First-principles data

Crystal; System; Method; Remark; Result
amorphous In-Ga-Zn-O (In:Ga:Zn = 2:1:3); "O atom (bonded to 1 In, 1 Ga and 1 Zn; to 2 In, 1 Ga and 1 Zn without the defect; 2.18 Å from the defect) at interstitial H (charge +1; as a hydroxyl; nearest metals In at 2.5 Å, In at 2.7 Å, In at 2.8 Å, Zn at 2.9 Å and Zn at 3.1 Å)"; r2SCAN meta-GGA; "not checked against measurements; a learned potential made the glass; without the cell's charged background, about 0.2 eV higher per unit of positive charge; with the core hole its sign may differ"; "initial-state contribution to the O 1s binding energy shift from the average over O atoms in the defect-free film 0.23 eV; initial-state O 1s core-level shift (CLS) from the same atom's binding energy in the pristine structure -0.01 eV"
amorphous In-Ga oxide (In:Ga = 2:1); "O atom (of a hydroxyl; neighbours In at 2.09 Å (which has 5 O), In at 2.12 Å (6 O); H at 0.981 Å; 0.98 Å from the defect) at an O vacancy holding two H (charge +2; as one H on metal and a hydroxyl; the missing O was bonded to 2 In and 2 Ga; nearest metals Ga at 1.9 Å, In at 2.2 Å, In at 2.3 Å, Ga at 3.3 Å and Ga at 3.5 Å)"; r2SCAN meta-GGA; "not checked against measurements; a learned potential made the glass; without the cell's charged background, about 0.2 eV higher per unit of positive charge; with the core hole its sign may differ"; "initial-state contribution to the O 1s binding energy shift from the average over O atoms in the defect-free film 0.77 eV; initial-state O 1s core-level shift (CLS) from the same atom's binding energy in the pristine structure 0.88 eV"
amorphous oxide of Ga and Zn in the atomic ratio 2:1; O atom (neighbours Ga at 1.81 Å (which has 4 O), Zn at 1.93 Å (4 O), Zn at 1.95 Å (4 O)), defect-free, quenched sample 7; r2SCAN meta-GGA; "not checked against measurements; a learned potential made the glass"; initial-state contribution to the O 1s binding energy shift from the average over O atoms in the defect-free film -0.83 eV
amorphous In-Ga oxide (In:Ga = 1:2); "O atom (bonded to 3 Ga; 3.15 Å from the defect) at an O vacancy holding two H (charge +2; as one H on metal and a hydroxyl; the missing O was bonded to 3 Ga; nearest metals Ga at 2.0 Å, Ga at 2.1 Å, Ga at 2.3 Å, Ga at 2.8 Å and Ga at 3.1 Å)"; r2SCAN meta-GGA; "not checked against measurements; a learned potential made the glass; without the cell's charged background, about 0.2 eV higher per unit of positive charge; with the core hole its sign may differ"; "initial-state contribution to the O 1s binding energy shift from the average over O atoms in the defect-free film 0.10 eV; initial-state O 1s core-level shift (CLS) from the same atom's binding energy in the pristine structure 0.36 eV"